crystal & space group & functional & B/G ratio & longitudinal sound velocity v$_{L}$ [km s⁻¹] & transverse speed of sound [km s⁻¹] & average sound velocity [km s⁻¹] & T$_{D}$ [K] & glass limit of κ$_{lat}$ [W/(m·K)] \\
\hline
SrMnGe & P4/nmm & r²SCAN & 1.31 & 4.37 & 2.69 & 2.97 & 306 & 0.65 \\